DFT results

CdCl2, 2D slab, two layers, turned 180°, Cl over a deeper Cl by r2SCAN+rVV10 → electron affinity χ 4.0 eV
WO2, sheet, two layers, turned 180°, O over a hollow by rev-vdW-DF2 → valence band maximum below the vacuum level 6.5 eV
V4C2AsP in P-3m1, 2 + 2 superlattice by PBEsol → electronic DOS in a window of about ±0.4 eV centered on the Fermi energy 0.524 states/eV per atom
As4BiGa6Sb in No. 31, 2 + 2 superlattice by MACE-MPA-0 (machine-learned potential) → formation energy -0.2 eV/atom
L12 Ni3Pt by PBE → electronic DOS in a window of about ±0.4 eV centered on the Fermi energy 1.517 states/eV per atom, spin polarization ratio near the Fermi energy -55.53 %, max. atomic spin moment m_s 0.719 μ_B
As2GeMg in No. 122 by PBE → m_e* 0.05 m₀
CeLaTa2SeS in P4mm, 1 + 1 superlattice by MS2 → electronic DOS in a window of about ±0.4 eV centered on the Fermi energy 1.257 states/eV per atom
AgAlSeS in I212121, 1 + 1 superlattice by HSE06 → calculated band gap 2.7 eV